Calculated properties

r2SCAN meta-GGA gives IrPtMgO6 (space group P-31c) an elastic modulus c11 of 268 GPa, an elastic modulus c12 of 114 GPa, an elastic modulus c13 of 88.8 GPa, an elastic modulus c33 of 141 GPa, an elastic modulus c44 of 67.7 GPa and an elastic modulus c15 of -16.3 GPa.
r2SCAN meta-GGA gives YMg11Ag (space group C2/m) an elastic modulus c11 of 89.3 GPa, an elastic modulus c12 of 20.7 GPa, an elastic modulus c13 of 22.0 GPa, an elastic modulus c22 of 83.5 GPa, an elastic modulus c23 of 31.2 GPa and an elastic modulus c33 of 82.7 GPa.
r2SCAN meta-GGA predicts that BiCu4Sr2As3 (space group P-4m2) has an elastic modulus c11 of 111 GPa, an elastic modulus c12 of 61.3 GPa, an elastic modulus c13 of 55.2 GPa, an elastic modulus c33 of 119 GPa, an elastic modulus c44 of 21.6 GPa and an elastic modulus c66 of 34.1 GPa.
r2SCAN+U gives AlMoO9P2 (space group P4/ncc) an elastic modulus c11 of 104 GPa, an elastic modulus c12 of 11.5 GPa, an elastic modulus c13 of 4.8 GPa, an elastic modulus c33 of 59.0 GPa, an elastic modulus c44 of 18.1 GPa and an elastic modulus c66 of 88.3 GPa.
r2SCAN meta-GGA predicts that K3Nb(O2)4 (space group I-42m) has an elastic modulus c11 of 89.1 GPa, an elastic modulus c12 of 28.6 GPa, an elastic modulus c13 of 16.9 GPa, an elastic modulus c33 of 54.3 GPa, an elastic modulus c44 of 12.7 GPa and an elastic modulus c66 of 16.9 GPa.
r2SCAN+U gives FeGeO3 (space group C2/c) an elastic modulus c11 of 146 GPa, an elastic modulus c12 of 73.9 GPa, an elastic modulus c13 of 106 GPa, an elastic modulus c22 of 138 GPa, an elastic modulus c23 of 93.6 GPa and an elastic modulus c33 of 192 GPa.
r2SCAN+rVV10 predicts that In3BiTe4 (space group I4/mmm) has an elastic modulus c11 of 76.1 GPa, an elastic modulus c12 of 36.8 GPa, an elastic modulus c13 of 29.5 GPa, an elastic modulus c33 of 78.7 GPa, an elastic modulus c44 of 10.4 GPa and an elastic modulus c66 of 10.8 GPa.
r2SCAN meta-GGA predicts that LiRhGa2 (space group Fm-3m) has an elastic modulus c11 of 141 GPa, an elastic modulus c12 of 118 GPa and an elastic modulus c44 of 90.1 GPa.